DFT results

Crystal & Case & Theory & Shortest C–Ru distance between the molecule and the surface (C in the molecule, Ru in the surface) [Å] & Precursor Ru height above the top non-hydrogen atom of the undisturbed layer [Å] & net QTAIM (Bader) charge of the adsorbed species [e] \\
\hline
clean Ru(0001) & tricarbonyl(2,3-dimethylbutadiene)ruthenium adsorbed on a full inhibitor layer of aniline (bound by aniline → C6H6N* + ½ H2; 1.9 per nm²), less one molecule per cell,, surface cell area 1.57 nm² & r2SCAN+rVV10 & 1.97 & 0.2 & -1.68 \\